{"compound": "HfRh", "space_group": "P4/mmm, #123", "method": "optB88-vdW", "average DOS within approximately ±0.2 eV of the Fermi level [states/eV per atom]": 0.975, "average vF [10⁵ m/s]": 5.112}
{"compound": "Ti3ZrBi2P2", "space_group": "P3m1, #156", "system": "cell parameters taken from Hf3ZrBi2P2", "method": "HSE06", "average DOS within approximately ±0.2 eV of the Fermi level [states/eV per atom]": 0.293}